Simulation summary

Within PET-OMat-S (machine-learned potential), rhombohedral AgSbSe2 [R-3m, no. 166] is found to have an energy of formation of -0.18 eV per atom. As measured, AgSbSe2 (Fm-3m) has a formation enthalpy of -91 kJ/mol (298 K, EMF).

orthorhombic Zr2CrHf2Mn [Cmcm, no. 63] was studied in r²SCAN, where its energy of formation equals 0.20 eV per atom.

rhombohedral Ba3FeRuO8 [R3m, no. 160] was studied in DFT-LDA (remark: doubtful: it includes the strain energy of another functional's geometry), where its energy of formation equals -2.30 eV per atom.

Within SevenNet-0 (machine-learned potential), tetragonal BaAuSeF [P4/nmm, no. 129] is found to have an energy of formation of -1.89 eV per atom.

Within vdW-DF3-opt2, tetragonal LaAuGa6 [P4/mmm, no. 123] (remark: doubtful: it includes the strain energy of another functional's geometry) is found to have an energy of formation of -0.43 eV per atom.

Within r²SCAN, orthorhombic CsUAuSe3 [Cmcm, no. 63] is found to have an energy of formation of -1.30 eV per atom.

rhombohedral Ta2PtAl3 [R-3m, no. 166] was studied in r²SCAN, where its energy of formation equals -0.68 eV per atom.

Within HSE, trigonal MgLaNi2Sn2 [P-3m1, no. 164] (remark: doubtful: it includes the strain energy of another functional's geometry) is found to have an energy of formation of -0.56 eV per atom.